Crystal; Space group; Case; Theory; Result
V4AuAlC2; #187; neutral Al vacancy (Vac(Al)), 32-atom cell; r2SCAN+SOC; density of states within about 0.4 eV of the Fermi level 0.600 states/eV per atom
W4Rh5Zn; #123; (110) slab, 5.8 Å film; PBEsol; surface energy 3.2 J/m²
rhodium (Rh); -; (0001)-cut slab, about 13 Å thick, with Pd for the outermost Rh; LDA; density of states within about 0.2 eV of the Fermi level 1.737 states/eV per atom
ordered In0.5Ga0.5AlO3; #15; (001) slab, 10.4 Å film; HSE06; calculated smallest direct gap 3.348 eV